{"formula": "monoclinic K2CdThTe2S2", "sg": "P2/m, No. 10", "xc": "r2SCAN+D4", "remark": "doubtful: the cell and its end members may not have kept one structure", "alloy formation enthalpy from the P2/m parent compounds K2CdThTe4 and K2CdThS4 [meV per atom]": -5.046}